First-principles data

the reactant complex of the gas-phase protolysis W(NH2)Br4 + NH3 → W(NH2)2Br3 + HBr, doublet by ωB97X-D3(BJ) → separation of the hydrogen and bromine atoms between which the reaction forms a bond 2.73 angstrom, Mayer bond order (MBO) of the H–Br bond created during the reaction 0.00